Calculated properties

rMS-RPBEl run on tetragonal GaAl2BN4 (space group I-42m), at 9 GPa finished: volume = 9.2 Å³/atom
PBE0 run on rhombohedral Ba4N2HCl (space group R-3m) finished: volume = 25.8 Å³/atom
GGA-PBEsol run on cubic LaSc3S4 (space group Pm-3m), +1.5% biaxial strain in the (001) plane finished: volume = 19.9 Å³/atom
GGA-PBEsol run on tetragonal Ti2W (space group I4/mmm), +3% biaxial strain in the (001) plane finished: volume = 16.3 Å³/atom